DFT results

At the PET-MAD-S 1.6 (machine-learned potential) level, V2BC [Amm2] shows an enthalpy of formation of -0.65 eV per atom.
At the DFT (PBEsol) level, BaEu5Ca2Mg4 [I4/mmm, No. 139] shows an atomic volume of 35.1 Å^3/atom.
At the optPBE-vdW level, TaPt2Se4Te2 [C2/m, No. 12] shows an atomic volume of 25.8 Å^3/atom.
According to DFT (PBEsol), LiAgTaNbO6 [R3, No. 146] has an arithmetic mean of the Voigt and Reuss shear moduli of 55.50 GPa, a Young's modulus (Voigt–Reuss–Hill average) of 145.9 GPa, a C11 of 205.4 GPa, a C12 of 85.59 GPa, a C13 of 92.05 GPa and a C33 of 231.8 GPa.